At the HSE06 hybrid DFT level, the 2p3/2 core orbital of aluminum in Al$_{20}$Ti$_2$Y (Fd-3m) shows an electron binding energy with the Fermi level taken as zero of 72.80 eV.
According to r²SCAN+U, the 3d5/2 core orbital of strontium in O$_{10}$Sr$_4$V$_3$ (Immm) has an electron binding energy with the Fermi level taken as zero of 132.98 eV.
At the r2SCAN meta-GGA level, the 2p core orbital of titanium in Ge$_5$Ti$_6$ (Ibam) (reference: titanium, in space group 194) shows an electron binding energy with the Fermi level taken as zero of 453.85 eV, a core-level shift of 0.05 eV, an initial-state BE shift of 0.08 eV and a core-hole screening contribution to the binding energy shift of -0.03 eV.
According to r2SCAN meta-GGA, the Sn 3d core level of PdSn2 (I41/acd) (reference: white tin, in space group 141) has an electron binding energy with the Fermi level taken as zero of 485.22 eV, a core-level shift of 0.32 eV, an initial-state BE shift of 0.21 eV and a core-hole screening contribution to the binding energy shift of 0.11 eV.
According to r2SCAN meta-GGA, the 2p core orbital of vanadium in B$_4$V$_3$ (Immm) (reference: vanadium, in space group 229) has an electron binding energy with the Fermi level taken as zero of 513.04 eV, a core-level shift of 0.94 eV, an initial-state BE shift of 0.87 eV and a core-hole screening contribution to the binding energy shift of 0.07 eV.
According to HSE06 hybrid DFT, the Ta 4f7/2 core level of TiTa3N4 (Pm-3m) has an electron binding energy with the Fermi level taken as zero of 23.94 eV.
At the HSE06 hybrid DFT level, the 2p3/2 core orbital of aluminum in H-phase AlCTi$_2$ shows an electron binding energy with the Fermi level taken as zero of 72.08 eV.
At the r2SCAN meta-GGA level, the 1s core orbital of boron in BFe$_5$Si$_2$ (I4/mcm) (reference: ZrB2, in space group 191) shows an electron binding energy with the Fermi level taken as zero of 188.20 eV, a core-level shift of 0.30 eV, an initial-state BE shift of 0.67 eV and a core-hole screening contribution to the binding energy shift of -0.37 eV.
According to r2SCAN meta-GGA, the 3d core orbital of silver in Ag$_2$NiO$_2$ (R-3m) (reference: silver, in space group 225) has an electron binding energy with the Fermi level taken as zero of 367.50 eV, a core-level shift of -0.80 eV, an initial-state BE shift of -1.00 eV and a core-hole screening contribution to the binding energy shift of 0.20 eV.
According to r2SCAN meta-GGA, the 2p core orbital of manganese in Heusler Co$_2$GaMn (Fm-3m) (reference: ferromagnetic MnP, in space group 62) has an electron binding energy with the Fermi level taken as zero of 638.18 eV, a core-level shift of -0.52 eV, an initial-state BE shift of -0.94 eV and a core-hole screening contribution to the binding energy shift of 0.42 eV.
At the r2SCAN meta-GGA level, the 2p core orbital of titanium in C49 Si$_2$Ti (Cmcm) (reference: titanium, in space group 194) shows an electron binding energy with the Fermi level taken as zero of 453.94 eV, a core-level shift of 0.14 eV, an initial-state BE shift of -0.01 eV and a core-hole screening contribution to the binding energy shift of 0.15 eV.
According to r2SCAN meta-GGA, the 3d core orbital of germanium in GeHfIr (Pnma) (reference: germanium, in space group 227) has an electron binding energy with the Fermi level taken as zero of 28.73 eV, a core-level shift of -0.63 eV, an initial-state BE shift of -0.35 eV and a core-hole screening contribution to the binding energy shift of -0.28 eV.